Computed values

Compound & Case & Functional & Remark & Binding energy (positive if bound) relative to interstitial H 6.8 Å into the 4H-SiC (Fermi level at the VBM of 4H-SiC) [eV] & Binding energy (positive if bound) relative to interstitial H 6.8 Å into the 4H-SiC (Fermi level at mid-gap of 4H-SiC) [eV] & Binding energy (positive if bound) relative to interstitial H 6.8 Å into the 4H-SiC (Fermi level at the CBM of 4H-SiC) [eV] \\
\hline
a Si dangling bond (backed by two C and one N) with added H near the interface of nitrided SiO2 on 4H-SiC(11-20) & 0.7 Å into the 4H-SiC from interface 2 & HSE06 hybrid DFT & one site in one model; a lower structure may be missing; this method missed its lab check & 0.86 & 3.83 & 2.36 \\